Simulation summary

We ran r2SCAN on Ga₂Pd₅YLa (P4/mmm) and found that its mean density of states in a window of roughly ±0.4 eV centred on EF is 0.474 states/eV per atom.
When In substituting for Ir in Cr3Ir (Pm-3n) (1 in 8) is calculated with PBEsol, the mean density of states in a window of roughly ±0.4 eV centred on EF is 1.291 states/eV per atom.